Simulation summary

Q: What does GGA-PBEsol give for Sr2Bi2O2Se3 (#12) (at 2 GPa)?
A: The calculated minimum direct band gap is 1.106 eV.

Q: What does PET-OMAD-S (machine-learned potential) give for Cd2Ga2Sn3 (P-1) (P-1 order with 50% unlike pairs) (remark: doubtful)?
A: The V/N is 23.7 Å³ per atom.

Q: What does MACE-MPA-0 (machine-learned potential) give for Cs4Pd2Te3Se (#36) (Cm order with 50% unlike pairs)?
A: The shear modulus (VRH average) is 6.03 GPa, the E_VRH is 16.40 GPa, the highest zone-center phonon frequency of the computed cell is 180.9 1/cm, the ΔE vs. Pm order is 1.131 meV/atom, the Poisson's ratio (Voigt–Reuss–Hill average) is 0.361 and the vL (polycrystal) is 2.297 km s⁻¹.

Task: estimate the r²SCAN result for scandium iron aluminum carbide (Sc2FeAlC) (#123) (at 9 GPa).
Answer: mean density of states in a window of roughly ±0.2 eV centred on EF 0.458 states/eV per atom

Task: estimate the r²SCAN result for HfTiIn4Al6 intermetallic (#121).
Answer: mass per unit volume 5.938 g/cm3, mean NN distance 2.798 Å, a-axis length 5.821 Å, cell parameter along the c axis 13.99 Å and average distance from the In site to its 9 nearest neighbors 2.971 Å

Q: What does r²SCAN+D3(BJ) give for Se2O (#5)?
A: The hole effective mass (harmonic mean over directions) is 1.171 mₑ, the shear modulus (VRH average) is 14.89 GPa, the E_VRH is 36.52 GPa, the Poisson's ratio (Voigt–Reuss–Hill average) is 0.226 and the vL (polycrystal) is 2.954 km s⁻¹.

Q: What does GGA-PBEsol give for WCo4Cu intermetallic (#216)?
A: The mass per unit volume is 12.05 g/cm3, the mean NN distance is 2.396 Å, the a-axis length is 6.433 Å and the average distance from the W site to its 16 nearest neighbors is 2.698 Å.

Q: What does PET-MAD-S 1.6 (machine-learned potential) give for yttrium copper arsenide (Y2Cu4As5) (#139) (+1.6% uniaxial strain along [110])?
A: The V/N is 17.8 Å³ per atom.

Q: What does MS0 give for titanium tin selenide (TiSnSe4) (#44)?
A: The calculated minimum direct band gap is 0.581 eV.

Q: What does GGA-PBEsol give for barium calcium copper oxide (BaCaCu4O6) (#11)?
A: The softest optical mode frequency at q = 0 (negative if unstable) is 65.18 1/cm.

Task: estimate the GGA-PBEsol result for MgSnO2 (Pmn21) (on the lattice of CdSnO2) (remark: doubtful).
Answer: hole effective mass (harmonic mean over directions) 1.131 mₑ

Task: estimate the GGA-PBEsol result for ilmenite-type magnesium metagermanate (#148) (-1.5% uniaxial strain along [1-100]).
Answer: strain energy 2.120 meV/atom and σ (uniaxial, tension positive) -4.415 GPa

Q: What does GGA-PBEsol give for Mn3Fe3Pt2Ni2 intermetallic (#99) (at 3 GPa)?
A: The change in cell volume is -1.526 %.

Q: What does HSE give for titanium niobium telluride (Ti2NbTe4) (#12) (remark: doubtful: the run may have ended in a false, metastable or unconverged electronic or spin state)?
A: The magnetic moment per atom is 0.20 μB per atom.

Task: estimate the r²SCAN result for lanthanum copper titanium sulfide (La3CuTiS7) (#173) (remark: doubtful).
Answer: hole effective mass (harmonic mean over directions) 2.208 mₑ

Q: What does vdW-DF-cx give for Re4Fe2PtPd3 intermetallic (#99)?
A: The magnetic moment per atom is 0.35 μB per atom.